Calculated properties

compound; space group; theory; computed bandgap energy [eV]
TiWCr2N2; P4mm; HSE06; 0.00